First-principles data

At the MACE-MPA-0 (machine-learned potential) level, In₅Ge (Cmmm, no. 65) shows a formation energy from the elements of 0.07 eV/atom.